Computed values

1. bare TiN(100), Mg atom (bonded to 6 C, and to N of the surface) of intact adsorbed MgCp2, coverage 0.86 per nm²: RPBE ΔSCF on r2SCAN+rVV10 geometries (remark: its lab check passed, but had no case like this; partly dissociated, with a bond stretched by over 18%; its calibration, in a metal, may not carry over) Mg 2p3/2 core-level binding energy relative to E_F (calibrated against one experimental peak) 51.44 eV
2. (111) facet of MgO, hydroxylated to 13.1 bridging OH per nm², surface Mg atom (bonded to 5 O, and to F of the adsorbate; 1.1 Å below the adsorbate-free surface's top heavy atom; one of 3 alike) beside reacted CF2 (split into CHFO (with OH from the slab, with no bond to the surface) and F (on Mg)), surface concentration Γ = 1.09 nm⁻²: PBEsol ΔSCF on r2SCAN+rVV10 geometries (remark: its lab check passed, but had no case like this; its calibration, in a metal, may not carry over; other products may be lower) Mg 2p3/2 BE (vs. E_vac of the adsorbate-free surface, one-point calibration to experiment) 51.72 eV